Q: What does r2SCAN-D4/SMD//B3LYP-D4 give for Ge–N bond scission by H₃PO₄(aq) in the GeF₃-NHGe(OH)₃ cluster model of an oxidized Ge nitride surface (explicit solvation by 3 further H2O, 1 mol dm⁻³ etchant, by an associative mechanism) (remark: this method missed its lab check; the change with temperature is unreliable)?
A: The lg(k/s⁻¹) per bond from Eyring theory at 80 °C and c(etchant) = 1 mol/L is 3.1 and the lg(k/s⁻¹) per bond from Eyring theory at 160 °C and c(etchant) = 1 mol/L is 5.0.

Task: estimate the PBE0-D3(BJ)/SMD//B3LYP-D4 result for the aqueous cleavage of the Si-N bond of Si(OPO(OH)2)(OH)2-NHSiH3 (a cluster model of nitride in phosphoric acid) by HF2⁻ with NH4⁺ (3 additional explicit water molecules, 1 M preassociated etchant, associative pathway) (remark: this method missed its lab check; the change with temperature is unreliable; ωB97M-V's Si-N barriers are far below those from measured etch rates).
Answer: log10(k_Eyring/s⁻¹) per bond at 80 °C with 1 mol/L pre-associated etchant 9.4

Q: What does PBE0-D3(BJ)/SMD//B3LYP-D4 give for the aqueous oxidation of the Ge-Si bond in GeH(SiH₃)₂-SiH₃, a cluster model of SiGe, by peracetic acid with HF (microsolvated by 3 additional waters, 1 M etchant with its components preassociated, oxidation in a single step) (remark: this method missed its lab check; the change with temperature is unreliable; ωB97M-V's barriers for Ge and SiGe are far above those from measured etch rates)?
A: The log10(k_Eyring/s⁻¹) per bond at 80 °C with 1 mol/L pre-associated etchant is -4.0.

Task: estimate the r2SCAN-D4/SMD//B3LYP-D4 result for Si(OH)₃-OH + OH⁻ in water (Si-O bond cleavage) (explicit solvation by 6 further H2O, 1 mol dm⁻³ etchant, by an associative mechanism) (remark: this method missed its lab check; the change with temperature is unreliable).
Answer: lg(k/s⁻¹) per bond from Eyring theory at 80 °C and c(etchant) = 1 mol/L 4.1